When ordered LaNi4Si0.5Ge0.5 (#71) is calculated with GGA-PBEsol, the formation energy from the elements is -0.52 eV per atom.
We ran rSCAN on ordered Cs0.25Rb0.25Li0.5Br0.75Cl0.25 (#38) (remark: doubtful: it includes the strain energy of another functional's geometry) and found that its formation energy from the elements is -1.99 eV per atom.